Computed values

r2SCAN predicts that an Ir(Pd) center in pyrite-type palladium pernitride (1 of 16 replaced) (remark: doubtful) has a ΔE_sub of 0.45 eV.

LDA predicts that a Ni(Rh) center in ScRh₂CoB (space group No. 123) (1 of 12 replaced) (remark: doubtful: it includes the strain energy of another functional's geometry) has a ΔE_sub of 0.32 eV.

r2SCAN+rVV10 predicts that an orthorhombic dichromium boride(010) slab (5.5 Å thick film) has a near-Fermi-level density of states (DOS, window half-width ≈ 0.2 eV) of 0.822 states/eV per atom.

r2SCAN predicts that an Y(W) center (site 2 of 2) in gamma-tungsten(VI) oxide (1 of 8 replaced) (remark: doubtful) has a ΔE_sub of 3.76 eV.

r2SCAN+rVV10 gives Nb₁₄FePt (space group No. 123) a near-Fermi-level density of states (DOS, window half-width ≈ 0.4 eV) of 0.811 states/eV per atom.

LDA gives Ta2VN3 (space group R32) a near-Fermi-level density of states (DOS, window half-width ≈ 0.4 eV) of 0.133 states/eV per atom, a G_Hill of 261.7 GPa, a Hill-averaged Young's modulus of 639.2 GPa, a max. Γ phonon freq. (computed cell) of 659.9 cm⁻¹, an isotropic Poisson ratio (VRH) of 0.221 and a longitudinal wave speed c_L in a polycrystal of 7.528 km/s.

PBEsol predicts that an IrIn(010) slab (space group No. 12) (4.4 Å thick film) has a surface energy σ of 1.30 J m-2.

LDA+SOC predicts that Sr₂FeRuO₆ (space group No. 225) has a magnetic moment per atom of 0.58 μ_B/atom.

HISS predicts that a CoGa₂(001) slab (space group No. 63) (17.2 Å thick film) has a near-Fermi-level density of states (DOS, window half-width ≈ 0.2 eV) of 0.256 states/eV per atom.

r2SCAN gives a V(Rb)[0] center in RbBrCl₂ (space group No. 194) (32-atom supercell, referenced to the pure elements) a formation energy E_f of 5.33 eV.

r2SCAN gives an Ag(Cu) center in YbCuSb (space group No. 194) (1 of 8 replaced) a lattice constant a of 4.462 Å, a cell parameter along the c axis of 7.870 Å, an average of the 3 shortest interatomic distances from the doping site of 2.679 Å and a relative change in volume per atom of 1.430 %.

HISS+SOC predicts that a CdHg₂SeTe₂(100) slab (space group No. 44) (11.3 Å thick film) has a theoretical E_g (direct) of 1.264 eV.

PBEsol predicts that PbSnSTe (space group No. 8) has a G_Hill of 23.33 GPa, a Hill-averaged Young's modulus of 58.27 GPa, an isotropic Poisson ratio (VRH) of 0.249, a longitudinal wave speed c_L in a polycrystal of 3.136 km/s and a v_t (polycrystal) of 1.814 km/s.

HSE06 gives a (100) surface slab of Mg₃Si₂ (≈8 Å thick, Mg → In substitution at the outermost Mg sites) a work function φ of 3.85 eV.

r2SCAN predicts that a neutral Ni vacancy (site 5 of 5) in VNi14Ga (space group P4/mmm) (32-atom cell) (remark: doubtful) has a mean radial displacement of the defect's first coordination shell (positive outward) of -0.028 Å and a maximum host-atom displacement Δr_max of 0.102 Å.

PBEsol predicts that Mo substituting for Ru in Ru2CoNi2Al5 (space group P4/mmm) (1 in 8) (remark: doubtful: the cell isn't fully relaxed) has a ΔE_sub of 1.90 eV.

r2SCAN gives Ge substituting for Ga (site 1 of 2) in Ga3AlN2P2 (space group Amm2) (1 in 18) a ΔE_sub of 1.19 eV.

HSE06 gives Ti₄AgC₃ (space group No. 194) a bulk modulus B of 172 GPa.

HSE06 gives BaCaIrGa (space group No. 160) a near-Fermi-level density of states (DOS, window half-width ≈ 0.4 eV) of 0.672 states/eV per atom.

r2SCAN predicts that the (101) surface of Ti5Ga3 (space group I4/mcm) (11.1 Å film) (remark: doubtful) has an avg. NN distance r_NN of 2.630 Å, a slab thickness d between the centres of the outermost atoms of 9.835 Å and a separation of the closest pair of atoms of 2.495 Å.

r2SCAN predicts that a (110) surface slab of MnFe₂PdNi₂ (≈7 Å thick, Mn → Co substitution at the outermost Mn sites) has a magnetic moment per atom of 1.83 μ_B/atom.

WC predicts that K₃ZnH₅ (space group No. 140) has a theoretical band-gap energy of 3.57 eV.

r2SCAN+SOC gives a V(Sr)[0] center in Sr₂Mg₄Sn₃Bi (space group No. 115) (supercell of 30 atoms) a near-Fermi-level density of states (DOS, window half-width ≈ 0.4 eV) of 0.261 states/eV per atom.

r2SCAN gives a V(Y)[0] center (3-fold site) in Y₈GaTe₄S₃ (space group No. 166) (supercell of 32 atoms) a mean radial displacement of the defect's first coordination shell (positive outward) of 0.110 Å and a maximum host-atom displacement Δr_max of 0.158 Å.

HSE06 predicts that a V(Al)[0] center (next to 8 Al, 3 Ti and 1 W) in TiNbWAl₉ (space group No. 8) (supercell of 36 atoms) has a near-Fermi-level density of states (DOS, window half-width ≈ 0.4 eV) of 0.227 states/eV per atom.

WC predicts that a Mn₄Fe₂PtNi₃(110) slab (space group No. 99) (4.0 Å thick film) has a near-Fermi-level density of states (DOS, window half-width ≈ 0.2 eV) of 0.741 states/eV per atom, an electron spin polarization in an energy window around E_F of -19.23 % and a maximum atom-resolved spin moment of 4.148 μ_B.

optB86b-vdW predicts that an Ag(Pt) center (10-fold site) in YScPt₂ (space group No. 11) (1 of 16 replaced) has a near-Fermi-level density of states (DOS, window half-width ≈ 0.4 eV) of 0.558 states/eV per atom.

r2SCAN+D3(BJ) gives a two-dimensional crystal of Zr₂Sn₃S₃Se₇ (space group No. 8) (2L) (remark: doubtful) an ionisation energy of 6.24 eV.

GLLB-SC predicts that Bi₂S₂Te (space group No. 160) has an electron effective mass of 0.23 mₑ.

AM05 predicts that the (001) surface of Y4PdNi (space group C2/c) (7.7 Å film) has a near-Fermi-level density of states (DOS, window half-width ≈ 0.2 eV) of 1.258 states/eV per atom.

r2SCAN gives Ti₃Pt₃Ge₂Si (space group No. 44) a lattice constant a of 4.184 Å, a lattice constant b of 12.56 Å and a cell parameter along the c axis of 5.922 Å.

OFR2 predicts that a Cu(In)[0] center in CuInSn (space group No. 129) (24-atom supercell, referenced to the pure elements) (remark: doubtful: it includes the strain energy of another functional's geometry) has a formation energy E_f of 0.93 eV.